| crystal | symmetry | case | functional | remark | result |
|---|---|---|---|---|---|
| calcium fluoride (CaF$_2$) | Fm-3m | lanthanum replacing calcium (La$_{\mathrm{Ca}}$), net magnetization 0 μB (q = +1), 1 μB (q = 0) | HISS | this method missed its lab check | transition level above valence band (+1/0) 9.55 eV; transition level below conduction band (+1/0) 1.05 eV |
| the aqueous cleavage of the Si-O bond of Si(CH2CH2CF3)(CH3)2-OSiH3 (a cluster model of a silylated oxide or low-k film) by water | - | 3 further explicit waters, in pure water, associative path | r2SCAN-D4/SMD//B3LYP-D4 | this method missed its lab check | Gibbs energy barrier at 25 °C (largest rise from the reactants or any minimum reached first) 142.9 kJ/mol; log10 of the Eyring rate per bond in s⁻¹ (25 °C, in pure water) -12.2 |
| α-cristobalite SiO2(101) with 4.9 single silanols per nm² | - | reaction O-H* + Al(iBu)3 → O-Al(iBu)2* + isobutane (first ligand exchange), 1.63 nm² cell | rev-vdW-DF2//r2SCAN+rVV10 | not checked against measurements | adsorption energy before reaction (negative if bound) -1.26 eV; reaction energy (from the separated reactants to the separated products) -2.46 eV; reaction energy (from the separated reactants to the separated products, at the best site found) -2.77 eV; reaction energy (from the separated reactants to the adsorbed products, before desorption) -2.76 eV; desorption energy of the gaseous product 0.29 eV |
| amorphous oxide of Ga and Zn in the atomic ratio 1:2 | - | O atom (bonded to 2 Ga and 2 Zn; 2.86 Å from the defect) at an O vacancy holding two H (charge 0; as two H on metals; the missing O was bonded to 2 Ga and 1 Zn; nearest metals Zn at 1.7 Å, Ga at 2.3 Å, Ga at 2.3 Å, Zn at 3.4 Å and Ga at 3.4 Å) | r²SCAN | not checked against measurements; a learned potential made the glass; with the core hole its sign may differ | initial-state O 1s binding-energy shift (relative to its element's mean in the defect-free film) 0.13 eV; initial-state O 1s binding-energy shift (relative to the same atom without the defect) 0.06 eV |
| bare cubic TaN(100), distorted | - | C atom (bonded to N and 5 Ta of the surface) of reacted CF (split into C (on N and Ta) and F (on Ta)), coverage 0.65 per nm² | r2SCAN ΔSCF on r2SCAN+rVV10 geometries | not checked against measurements; the thin slab distorts; the surface is metastable, as it has a lower form; the slab is probably too thin, so it may be 0.4 eV off; other products may be lower | core-level C 1s binding-energy shift (relative to C bonded to 4 H in gaseous CH4, after adding the adsorbate-free surface's work function) -3.36 eV; initial-state part of the C 1s shift (relative to C bonded to 4 H in gaseous CH4, after adding the adsorbate-free surface's work function) 1.48 eV; final-state (screening) part of the C 1s shift (relative to C bonded to 4 H in gaseous CH4, after adding the adsorbate-free surface's work function) -4.84 eV |
| hafnium silicate (HfSiO$_4$) | I4$_1$/amd | sodium replacing silicon (Na$_{\mathrm{Si}}$), Δμ$_i$ = 0 for all elements, relative to the elemental phases | rev-vdW-DF2 with HSE06 band edges | not converged with the cell's size; an unsure finite-size correction; not checked against measurements | formation energy with Fermi level in mid gap 8.21 eV; most stable charge with Fermi level in mid gap -3 e |
| the first intermediate in the aqueous cleavage of the Si-N bond of SiF3-NHSiH3 (a cluster model of silicon nitride) by HF2⁻ | - | 6 further explicit waters, etchant at 1 mol/L, associative path; at this point: adduct | ωB97M-V/SMD//B3LYP-D4 | - | Si-N Wiberg bond order (bond to the leaving group) 0.76; intrinsic atomic orbital charge on the central Si 1.98 e; intrinsic atomic orbital charge on the leaving N -1.19 e; Si-O Wiberg bond order (new bond) 0.56 |
| gas-phase oxidative addition MoHCp(CO)2 + SiH2Cl2 → MoH(SiH2Cl)CpCl(CO)2 | - | - | ωB97X-D3(BJ) | - | Hirshfeld charge on the Mo in the first reactant 0.36 e; Si-Cl distance (reacting bond in the second reactant) 2.04 Å; Si-Cl Mayer bond order (reacting bond in the second reactant) 1.18; Hirshfeld charge on the Si in the second reactant 0.35 e |
| CH$_2$CHCCH adsorbed on the Si/Ti termination of Ti$_5$Si$_3$(0001) | - | - | detailed balance with unit sticking on optB88-vdW//rev-vdW-DF2 | the same calculation in rev-vdW-DF2 missed its lab check on binding energies; the program warned about an electronic state | log10 of the desorption rate constant in s⁻¹ (200 °C) -28.7; log10 of the desorption rate constant in s⁻¹ (300 °C) -20.4; log10 of the desorption rate constant in s⁻¹ (400 °C) -14.6 |
| ordered Hf$_{0.5}$Zr$_{0.5}$O$_2$ | Cmmm | cerium replacing zirconium (Ce$_{\mathrm{Zr}}$) | HSE | a charge may not be stable; a further charge may be stable; not checked against measurements | highest stable charge 0.00 e |
| peroxyacetic acid/HF oxidation of the Ge-Ge bond in GeH(GeH$_3$)$_2$-GeH$_3$, a cluster model of germanium, in water | - | 3 additional explicit water molecules, 1 M preassociated etchant, single-step oxidation | r2SCAN-D4/SMD//B3LYP-D4 | this method missed its lab check; another saddle is lower in this method; B3LYP-D4 and ωB97M-V disagree, so the saddle may be misplaced; ωB97M-V's barriers for Ge and SiGe are far above those from measured etch rates | Gibbs energy barrier at 25 °C (largest rise from the reactants or any minimum reached first) 95.1 kJ/mol; log10 of the Eyring rate per bond in s⁻¹ (25 °C, 1 mol/L of preassociated etchant) -3.9 |
| bare AlN(10-10) | - | surface N atom (bonded to 3 Al, and to Si of the adsorbate; level with the adsorbate-free surface's top heavy atom; one of 2 alike) beside reacted Si2H6 (split into H4Si2 (on N) and 2 × H (on Al)), coverage 1.08 per nm² | HSE06 ΔSCF on r2SCAN+rVV10 geometries | its lab check passed, but had no case like this; other products may be lower | core-level N 1s binding energy (from the vacuum level of the adsorbate-free surface, calibrated to one measured line) 402.19 eV; core-level N 1s binding-energy shift (relative to the substrate's own line) 1.07 eV |
| surface reaction N$_2$O_ads → N$_2$_ads + O_ads on Ru(0001) with 2.9 × 10¹⁴ cm⁻² of preadsorbed PF$_3$ | - | 1.02 nm² of surface per periodic cell | r2SCAN+rVV10//rev-vdW-DF2 | the same calculation in rev-vdW-DF2 missed its lab check on clean surfaces' barriers | activation barrier from the adsorbed reactant 0.14 eV; reverse activation barrier from the separately adsorbed products 3.12 eV; energy of the transition state relative to the gas-phase reactant -1.30 eV; energy of the transition state less that on the clean surface, both relative to the gas 0.15 eV |
| non-crystalline In–Ga–Zn oxide with [In]:[Ga]:[Zn] = 2:3:1 | - | O atom (bonded to 3 Ga; 2.92 Å from the defect) at an O vacancy (charge 0; the missing O was bonded to 2 In and 1 Ga; nearest metals Ga at 1.5 Å, In at 2.4 Å, In at 2.5 Å, Zn at 2.9 Å and Ga at 2.9 Å) | HSE06 on r2SCAN geometries | such values missed their lab check; a learned potential made the glass | quadrupole coupling C_Q of ¹⁷O 5.42 MHz |
| bare MgO(100) | - | ordered monolayer of the phosphonic acid C4H11O3P (R-PO(OH)2 → RPO3H* + H*, R = butyl, H* on a surface anion), 3.79 molecules per nm², 1 per cell | rev-vdW-DF2 | - | number of gauche bonds in the tails 0 per cell; mean number of bonds to the surface 2 per molecule; mean bond length from the molecule's O to the surface's Mg 2.05 Å |
| amorphous oxide of Ga and Zn in the atomic ratio 2:1 | - | Zn atom (bonded to 4 O; 3.40 Å from the defect) at interstitial H (charge -1; as H on metal; nearest metals Ga at 1.6 Å, Zn at 1.8 Å, Ga at 3.0 Å, Ga at 3.1 Å and Ga at 3.2 Å) | HSE06 on r2SCAN geometries | such values missed their lab check; a learned potential made the glass; usually not the lowest form at this charge; includes a lasting rearrangement of the glass | quadrupole coupling C_Q of ⁶⁷Zn -36.8 MHz |